DFT results

## Ir$_{3}$RhAl$_{4}$ (space group I4/mmm, no. 139), (100) surface, film thickness 8.4 Å
r2SCAN results
average nearest-neighbor distance: 2.534 Å
vertical distance between the film's topmost and bottommost nuclei: 6.528 Å
minimum nearest-neighbour distance: 2.492 Å

## ScTa2Ru (space group Immm), (010) surface, 9.0 Å film
r2SCAN results
average nearest-neighbor distance: 2.669 Å
vertical distance between the film's topmost and bottommost nuclei: 6.804 Å
minimum nearest-neighbour distance: 2.590 Å

## CsRb2LaF6 (space group C2/m), (010) surface, 14.0 Å film
HSE06 results
average nearest-neighbor distance: 2.463 Å
vertical distance between the film's topmost and bottommost nuclei: 12.73 Å
minimum nearest-neighbour distance: 2.245 Å

## SmOF (samarium oxyfluoride) (space group Pnma, no. 62), (010) surface, film thickness 5.6 Å
PBEsol results
average nearest-neighbor distance: 2.234 Å
vertical distance between the film's topmost and bottommost nuclei: 3.934 Å
minimum nearest-neighbour distance: 2.168 Å

## In$_{3}$GaN$_{2}$As$_{2}$ (space group Cm, no. 8), (010) surface, film thickness 9.6 Å
r2SCAN results
average nearest-neighbor distance: 2.163 Å
vertical distance between the film's topmost and bottommost nuclei: 8.895 Å
minimum nearest-neighbour distance: 1.848 Å

## BaPd$_{2}$Sb$_{2}$, slab cut parallel to the (100) plane, thickness ~7 Å, Cu replacing the outermost Pd atoms
PBEsol results
average nearest-neighbor distance: 2.782 Å
separation of the outermost nuclei along the surface normal: 5.012 Å
nearest-neighbour distance from a substitution site to the rest of the slab: 2.563 Å

## Cs$_{2}$GeSeTe (space group P2$_{1}$/m, no. 11), (010) surface, film thickness 6.6 Å
PBEsol results
average nearest-neighbor distance: 2.902 Å
vertical distance between the film's topmost and bottommost nuclei: 4.671 Å
minimum nearest-neighbour distance: 2.340 Å

## LaScNi$_{2}$Ga$_{2}$ (space group P$\bar{3}$m1, no. 164), (10$\bar{1}$0) surface, film thickness 3.7 Å
r2SCAN results
average nearest-neighbor distance: 2.511 Å
vertical distance between the film's topmost and bottommost nuclei: 2.929 Å
minimum nearest-neighbour distance: 2.308 Å

## Zn$_{3}$In, slab cut parallel to the (001) plane, thickness ~8 Å, Pb replacing the outermost In atoms
PBEsol results
average nearest-neighbor distance: 2.623 Å
separation of the outermost nuclei along the surface normal: 7.280 Å
nearest-neighbour distance from a substitution site to the rest of the slab: 2.877 Å

## WMoCr (space group P4/nmm), (100) surface, 7.6 Å film
r2SCAN results
average nearest-neighbor distance: 2.508 Å
vertical distance between the film's topmost and bottommost nuclei: 6.031 Å
minimum nearest-neighbour distance: 2.342 Å

## CoNiIn$_{12}$ (space group I4/mmm, no. 139)
r2SCAN results
remark: doubtful: the k-mesh, or the interpolation on it, may be too coarse
average nearest-neighbor distance: 2.830 Å
lattice parameter along the a axis: 6.341 Å
unit-cell edge length c: 16.14 Å

## Sn$_{4}$GeTe$_{5}$ (space group R$\bar{3}$m, no. 166), (11$\bar{2}$0) surface, film thickness 8.8 Å
PBEsol results
average nearest-neighbor distance: 2.912 Å
vertical distance between the film's topmost and bottommost nuclei: 6.846 Å
minimum nearest-neighbour distance: 2.774 Å